Calculated properties

SrPbTeO6 (P312) by HSE06 => theoretical largest gap near EF 3.357 eV, theoretical electronic gap between occupied and empty levels 3.357 eV
NaTl2AlF6 (Fm-3m), mercury substituting for thallium, substitution level 1/8 by HSE06 => theoretical largest gap near EF 2.831 eV, theoretical electronic gap between occupied and empty levels 1.547 eV, net magnetic moment of the simulation cell (spin only) 1 μB, max. atomic spin moment ms 0.597 μB
CsAg3Se2 (C2/m), neutral silver vacancy (next to 7 Ag and 3 Se), 36-atom simulation cell by PBEsol => theoretical largest gap near EF 0.213 eV, theoretical electronic gap between occupied and empty levels 0.000 eV
alpha-quartz GeO2 (P3_121), zinc substituting for germanium, substitution level 1/9 by HSE06 => theoretical largest gap near EF 2.650 eV, theoretical electronic gap between occupied and empty levels 1.730 eV, net magnetic moment of the simulation cell (spin only) 2 μB, max. atomic spin moment ms 0.798 μB; vs expt.: undoped GeO2 (hexagonal, quartz type, P3121): band gap = 6.6 eV
monoclinic InVO4 (C2/m), tellurium substituting for indium (site 1 of 2), doped with 12.5% tellurium by HISS (remark: doubtful: the cell isn't fully relaxed) => theoretical largest gap near EF 2.376 eV, theoretical electronic gap between occupied and empty levels 1.906 eV, net magnetic moment of the simulation cell (spin only) 1 μB, max. atomic spin moment ms 0.169 μB
Pb4Sn2STe5 (P3m1) by TASK => theoretical largest gap near EF 1.307 eV, theoretical electronic gap between occupied and empty levels 1.307 eV
CaSn2O4 (Imma), sodium substituting for calcium, doped with 12.5% sodium by optPBE-vdW => theoretical largest gap near EF 1.589 eV, theoretical electronic gap between occupied and empty levels 0.000 eV
Zn4S3Te (R3m) by PBE0 => theoretical largest gap near EF 1.769 eV, theoretical electronic gap between occupied and empty levels 1.769 eV
Na2CaPbCl6 (R3), sulfur substituting for chlorine (site 2 of 2), substitution level 1/18 by HSE06 => theoretical largest gap near EF 3.034 eV, theoretical electronic gap between occupied and empty levels 1.848 eV, net magnetic moment of the simulation cell (spin only) 1 μB, max. atomic spin moment ms 0.782 μB
Zn6S2SeTe3 (Cm), neutral oxygen interstitial defect, 36-atom simulation cell by HSE06 => theoretical largest gap near EF 1.848 eV, theoretical electronic gap between occupied and empty levels 1.848 eV
Cd2SSe (Pmm2) by GW (G₀W₀@HSE06) => theoretical largest gap near EF 1.735 eV, theoretical electronic gap between occupied and empty levels 1.735 eV
H6AlO4I (C2/c) by DD-r²SCANH => theoretical largest gap near EF 7.294 eV, theoretical electronic gap between occupied and empty levels 7.294 eV
Au2ZnAt4 (P-42m), cadmium substituting for zinc, substitution level 1/4 by r²SCAN+D4 => theoretical largest gap near EF 0.498 eV, theoretical electronic gap between occupied and empty levels 0.498 eV
stannite Cu2HgSiTe4, bismuth substituting for mercury, substitution level 1/5 by r2SCAN => theoretical largest gap near EF 0.356 eV, theoretical electronic gap between occupied and empty levels 0.150 eV
Cd5HgS4Se2 (P3m1), neutral cadmium vacancy (site 4 of 5), 36-atom simulation cell by HSE06 (remark: doubtful: the moment doesn't fit the electron count, so bands are partly filled on this k-mesh) => theoretical largest gap near EF 1.098 eV, theoretical electronic gap between occupied and empty levels 0.000 eV, net magnetic moment of the simulation cell (spin only) 1 μB, max. atomic spin moment ms 0.454 μB
Sc2VO5 (I-4), indium substituting for vanadium (4-fold site), substitution level 1/5 by HSE06 (remark: doubtful) => theoretical largest gap near EF 2.067 eV
Ca3ZnO4 (Pmn2_1), fluorine substituting for oxygen (site 3 of 3), substitution level 1/16 by HSE06 => theoretical largest gap near EF 3.500 eV, theoretical electronic gap between occupied and empty levels 0.000 eV
AuTlBr4 (C2/m), Ga substituting for Tl, 20% Ga by r²SCAN+rVV10 => theoretical largest gap near EF 0.861 eV, theoretical electronic gap between occupied and empty levels 0.861 eV
B8 BaO by r²SCAN+rVV10 => theoretical largest gap near EF 2.846 eV, theoretical electronic gap between occupied and empty levels 2.846 eV; vs expt.: BaO (phase not stated): band gap = 3.98 eV (2 K, direct, at X)
Mg3CdSn2O8 (Imm2), neutral cadmium-on-tin antisite, 28-atom simulation cell by OFR2 => theoretical largest gap near EF 1.507 eV, theoretical electronic gap between occupied and empty levels 0.000 eV
MnHfF6 (Fm-3m) by r²SCAN50 => theoretical largest gap near EF 10.05 eV, theoretical electronic gap between occupied and empty levels 10.05 eV, max. atomic spin moment ms 4.541 μB
GaAl7As4Sb4 (R3m), sulfur substituting for antimony (site 2 of 4), substitution level 1/12 by r2SCAN => theoretical largest gap near EF 0.628 eV, theoretical electronic gap between occupied and empty levels 0.000 eV
Zn4S2SeTe (Pmm2), neutral sulfur-on-tellurium antisite, 32-atom simulation cell by HSE06 => theoretical largest gap near EF 2.227 eV, theoretical electronic gap between occupied and empty levels 2.227 eV
SrGeN2 (P2_1/c), neutral lithium interstitial defect, 32-atom simulation cell by HSE06 => theoretical largest gap near EF 1.655 eV, theoretical electronic gap between occupied and empty levels 1.167 eV, net magnetic moment of the simulation cell (spin only) 1 μB, max. atomic spin moment ms 0.202 μB